Computed values

Calculations on cubic NbN [Fm-3m] with LAK yield a DOS near EF (about ±0.2 eV) of 0.461 states/eV per atom and an average band velocity magnitude at EF of 8.721 10⁵ m/s.
Calculations on MnNi6Al [P4/mmm] with DFT-PBEsol yield a DOS near EF (about ±0.2 eV) of 0.935 states/eV per atom, a spin polarization P close to the Fermi level of -16.79 % and a highest spin moment of any atom of 3.028 μB.
Calculations on cubic BaCa3S [Pm-3m] with DFT-PBE yield a DOS near EF (about ±0.2 eV) of 0.964 states/eV per atom, a Hill shear modulus of 8.48 GPa, a Hill-averaged Young's modulus of 22.61 GPa, an elastic stiffness coefficient c11 of 34.37 GPa, an elastic stiffness coefficient c12 of 16.79 GPa and an elastic stiffness coefficient c44 of 8.27 GPa.
Calculations on rhombohedral In2PSb [R3m] (+1.5% uniaxial strain along [0001]) with vdW-DF-cx yield a DOS near EF (about ±0.2 eV) of 0.052 states/eV per atom, a strain energy Es of 1.676 meV/atom and a stress along the uniaxial loading direction (positive for tension) of 1.164 GPa.
With LAK, we obtain for trigonal Al2YSi2 [P-3m1] (-1.2% uniaxial strain along [1-100]) a DOS near EF (about ±0.2 eV) of 0.306 states/eV per atom.
With DFT-PBEsol, we obtain for rhombohedral ZnPbTe2 [R-3m] (at 4 GPa) a DOS near EF (about ±0.2 eV) of 0.235 states/eV per atom and an average band velocity magnitude at EF of 6.915 10⁵ m/s.
With DFT (LDA), we obtain for Fe2PtNi [Cmmm] (+3% biaxial strain in the (010) plane) a DOS near EF (about ±0.2 eV) of 0.706 states/eV per atom, an average band velocity magnitude at EF of 3.664 10⁵ m/s, a spin polarization P close to the Fermi level of -41.11 %, a highest spin moment of any atom of 2.625 μB and an avg. in-plane stress (+ = tension) of 9.449 GPa.
Calculations on trigonal HfSTe [P3m1] (+1% uniaxial strain along [11-20]) with PBE+D3(BJ) yield a DOS near EF (about ±0.2 eV) of 0.209 states/eV per atom, an average band velocity magnitude at EF of 3.766 10⁵ m/s, a strain energy Es of 0.578 meV/atom and a stress along the uniaxial loading direction (positive for tension) of 0.896 GPa.
Calculations on trigonal NbTiZrN3 [P3m1] (+3.6% shear strain between [11-20] and [0001]) with DFT-r2SCAN yield a DOS near EF (about ±0.2 eV) of 0.386 states/eV per atom.
Calculations on tetragonal SnRuSr2O6 [I4/m] (at 2.5 GPa) with DFT-PBE yield a DOS near EF (about ±0.2 eV) of 0.487 states/eV per atom, a spin polarization P close to the Fermi level of -99.88 % and a highest spin moment of any atom of 1.321 μB.
With DFT-r2SCAN, we obtain for tetragonal Ru2TaTi [P4/mmm] a DOS near EF (about ±0.2 eV) of 0.741 states/eV per atom and an average band velocity magnitude at EF of 3.374 10⁵ m/s.
Calculations on orthorhombic Ni2GeSi [Pmm2] (+2% uniaxial strain along [100]) with WC yield a DOS near EF (about ±0.2 eV) of 0.311 states/eV per atom and an average band velocity magnitude at EF of 5.876 10⁵ m/s.